La5PtZn4 in P4/mmm
functional: r²SCAN
magnetization: 0.009 T
spin polarization ratio at the Fermi level: 1 %